Simulation summary

PET-MAD, by classical dynamics predicts that LuCoO₃ (P2₁/m) (element: O, temperature: 1200, vacancies: 2) (remark: perhaps an upper limit) has a log10 of the O tracer diffusion coefficient (or its upper bound) at 1200 K with 2% O vacancies, from MD with a universal interatomic potential of -7.04 cm²/s.